## Li4SiO4 (lithium orthosilicate) (I-42m, no. 121)
r²SCAN results
shear modulus: 53 GPa
Young's modulus: 132 GPa
experiment: Li4SiO4 (P21/m): Young's modulus = 138 GPa (ceramic)

## Sc2Sb (P4/nmm, no. 129)
r2SCAN+rVV10 results
remark: the magnetic order is undecided
largest atomic moment: 0.31 μB
magnetisation: 0.07 T
size of the spin polarisation at Fermi level: 11 %
lead of parallel spins over the best other order: 2 meV per magnetic atom

## Ta2AsTe (R-3m, no. 166)
r2SCAN+rVV10 results
energy of formation: -0.4 eV per atom

## SrRhSn (P4/nmm)
r²SCAN results
energy of formation: -0.7 eV per atom

## Co9Ni7H4 (P-3m1, no. 164)
PBEsol+DMFT at 600 K with a fixed double counting, paramagnetic results
paramagnet's gap by DMFT: 0.0 eV
mass enhancement by DMFT: 2.0
electronic heat capacity coefficient γ by DMFT, per formula unit: 145.1 mJ/(mol K²)
largest instantaneous local moment along one axis by DMFT: 1.65 μB
paramagnet's largest lasting local moment along one axis by DMFT: 0.8 μB

## KTi2F6 (P4/nmm, no. 129)
r2SCAN+U results
calculated least direct gap: 0.80 eV

## V3B2 (P4/mbm, no. 127)
r²SCAN results
shear modulus: 214 GPa
Young's modulus: 508 GPa

## Ba2MgZn3Bi4 (C222, no. 21), wavelength: 633, thickness: 10
r2SCAN+rVV10 results
share of sunlight that a flat surface absorbs: 53 %
transmittance of daylight through a film 10 nm thick: 19 %
width of the hyperbolic range of photon energy: 0.00 eV
contrast of the reflectance between polarisations at 633 nm: 12 points

## BiCuPdO4 (C2/c)
r2SCAN+rVV10 results
density: 8.86 g/cm³
cohesive energy: 4.18 eV/atom
states at Fermi level: 0.284 per eV per atom

## BaAc2O4 (P63/mmc)
r²SCAN results
density: 8.02 g/cm³
energy above competing phases: 33 meV/atom
cohesive energy: 6.25 eV/atom

## SrZnOS (strontium zinc oxysulfide) (I212121, no. 24)
r2SCANh results
calculated least direct gap: 3.50 eV
density: 4.40 g/cm³
energy above competing phases: 252 meV/atom

## NaCrSe2 (Fd-3m, no. 227)
r²SCAN results
splitting of the conduction edge between the spins: 0.66 eV